a 8-cation-layer (11$\bar{2}$0) free-standing slab of La$_{2}$O$_{3}$ in the hexagonal P-3m1 phase (indexed in a 3.9 × 3.9 × 6.1 Å basis, double-sided H$_{2}$O adsorption, 2 per side per 41 Å² cell) was studied in PBEsol on r2SCAN+rVV10 geometries (remark: not checked against measurements; sensitive to the arrangement of H), where its magnitude of the vacuum-level offset between the two faces equals 0.01 eV.
a free-standing (101) film of 3 cation layers cut from monoclinic (P21/c) Hf0.5Zr0.5O2 (Hf and Zr in alternate planes, bare) was studied in r2SCAN+rVV10 (remark: not checked against measurements; the film left that phase as it relaxed, and what it became depends on the search), where its magnitude of the vacuum-level offset between the two faces equals 0.11 eV.
the 8-cation-layer free-standing (100) slab of NaCl-type GaN (Fm-3m) (2×2 supercell, 3 H$_{2}$O adsorbed on each surface per 36 Å² cell) was studied in r2SCAN+rVV10 (remark: not checked against measurements; it may have no barrier to the lower form; sensitive to the arrangement of H; only metastable), where its magnitude of the vacuum-level offset between the two faces equals 0.01 eV and its ionisation potential shift relative to the clean slab (measured from the bulk valence band maximum, averaged over the two faces) equals -0.07 eV.
a free-standing (010) film of 3 cation layers cut from polar orthorhombic (Pca21) HfO2 (polar axis c, bare) was studied in LDA on r2SCAN+rVV10 geometries (remark: not checked against measurements; it may have no barrier to the lower form; only metastable), where its magnitude of the vacuum-level offset between the two faces equals 0.21 eV.